Q: What does r2SCAN meta-GGA give for Ga5 O14 Y3 Zr1 [P321, no. 150] (remark: has imaginary modes)?
A: The ion-clamped dielectric constant is 3.80, the optical index n is 1.95, the refractive index anisotropy (Δn) is 0.060, the optical reflectivity at photon energies below E_g is 0.104, the electronic polarizability α_e is 32.7 Å³ per formula unit and the highest infrared-active longitudinal optical mode frequency is 751 cm^-1.

Q: What does r2SCAN meta-GGA give for tetragonal TiSnO3?
A: The ion-clamped dielectric constant is 6.12, the ε_ion is 51.6, the optical index n is 2.47, the refractive index anisotropy (Δn) is 0.002, the optical reflectivity at photon energies below E_g is 0.180 and the electronic polarizability α_e is 9.98 Å³ per formula unit.

Q: What does r2SCAN meta-GGA give for Ba1 Ge1 Mg3 N4 [Cm, no. 8]?
A: The ion-clamped dielectric constant is 5.58, the ε_ion is 10.4, the optical index n is 2.36, the refractive index anisotropy (Δn) is 0.052, the optical reflectivity at photon energies below E_g is 0.164 and the electronic polarizability α_e is 17.7 Å³ per formula unit.

Q: What does HSE06 hybrid DFT give for Bi12 Ni1 O20 [C2, no. 5]?
A: The ion-clamped dielectric constant is 8.99, the optical index n is 3.00, the refractive index anisotropy (Δn) is 1.219, the optical reflectivity at photon energies below E_g is 0.250 and the electronic polarizability α_e is 91.6 Å³ per formula unit.